Calculated properties

Formula, Case, Functional, Remark, Result
O3 on TiN(111) with surface NH groups at full coverage in the next nitrogen lattice positions, "adsorbed as the whole molecule, 1.08 per square nanometre", vdW-DF2, "an idealized termination; at best metastable, as a reacted form is lower in r2SCAN+rVV10; a bond of the surface opens", shortest O_ads–Ti_surf bond distance 1.99 Å
"acetic acid adsorbed on fluorinated rutile TiO2(110), with 5.2 terminal F and 5.2 bridging F per nm²", "coverage 0.87 per nm², intact", r²SCAN+rVV10, "the surface is metastable, as it has a lower form", "shortest O_ads–Ti_surf bond distance 2.09 Å; shortest O-H···F hydrogen bond length, from adsorbate H to acceptor F 1.77 Å; largest C-O bond length change, adsorbed minus free molecule -0.051 Å; largest O-H bond length change, adsorbed minus free molecule 0.017 Å; largest change in C–C bond distance upon adsorption -0.015 Å"
CO on clean C54-TiSi2(001), "adsorbed as the whole molecule, 0.64 per square nanometre", RPBE, "the thin slab distorts; the surface is metastable, as it has a lower form", shortest O_ads–Ti_surf bond distance 2.00 Å